DFT results

rev-vdW-DF2 gives HfSn2S2Te2Se2 [No. 8] a calculated density of 6.083 g/cm³, a mean nearest-neighbour distance of 2.695 Å, an a-axis lattice constant of 14.41 Å, a cell parameter along the b axis of 3.777 Å, a lattice parameter c of 9.230 Å and an angle β between the conventional lattice vectors a and c of 103.9 °.
DFT-PBEsol predicts that Li2TlAsSe2S2 [No. 42] has a calculated density of 4.694 g/cm³, a mean nearest-neighbour distance of 2.430 Å, an a-axis lattice constant of 9.369 Å, a cell parameter along the b axis of 9.712 Å, a lattice parameter c of 8.012 Å and an average distance from S to the nearest atom of 2.190 Å.